Calculated properties

orthorhombic AlBN$_{2}$ (#59)
functional: rev-vdW-DF2
remark: doubtful
orientationally averaged effective hole mass (harmonic average): 1.039 m0

MgGeN2 (P3m1)
functional: mBJ
remark: doubtful
orientationally averaged effective hole mass (harmonic average): 1.035 m0

rhombohedral Mg$_{5}$Zn$_{3}$SSe$_{7}$ (#160)
functional: vdW-DF-cx
orientationally averaged effective hole mass (harmonic average): 0.443 m0

cubic PbSrHfTiO$_{6}$ (#216)
functional: GGA-PBEsol
remark: doubtful
orientationally averaged effective hole mass (harmonic average): 1.434 m0

Li2H2SeO5 (P21)
functional: GGA-PBEsol
remark: doubtful
orientationally averaged effective hole mass (harmonic average): 6.385 m0

LiNbCl6 (R-3)
functional: PW91
orientationally averaged effective hole mass (harmonic average): 2.849 m0

monoclinic Ga$_{6}$SeS$_{5}$ (#8)
functional: PBE+D3
orientationally averaged effective hole mass (harmonic average): 0.358 m0

sinoite (Si$_{2}$N$_{2}$O), uniaxial strain ε = -1% along [100]
functional: SCAN
orientationally averaged effective hole mass (harmonic average): 2.574 m0

monoclinic Al$_{2}$SbBi (#6), Pm ordering, 44% unlike pairs
functional: GGA-PBE
orientationally averaged effective hole mass (harmonic average): 0.087 m0

wurtzite BeS (#186)
functional: revPBE+D3(BJ)
orientationally averaged effective hole mass (harmonic average): 0.580 m0

marcasite-type FeP2 (Pnnm), +1.5% biaxial strain in the (001) plane
functional: DFT-LDA
remark: doubtful: the gap is so narrow that the bands may be inverted
orientationally averaged effective hole mass (harmonic average): 3.453 m0

β-LiAlH$_{4}$, uniaxial [001] strain of +2%, laterally clamped
functional: LAK
orientationally averaged effective hole mass (harmonic average): 3.088 m0
E$_{strain}$: 0.117 meV per atom
uniaxial stress (+ tensile, − compressive): 0.458 GPa